Crystal; Symmetry; Functional; Volume-normalised absorption cross-section of a small spherical particle in water over 400–700 nm [μm²/μm³]; Volume-normalised absorption cross-section of a small spherical particle in water over 700–1350 nm [μm²/μm³]
Hf4RhIn; P4/mmm; DFT (r2SCAN); 12; 4.9
SrMg3Al2; C2/m; DFT (r2SCAN); 13; 4.7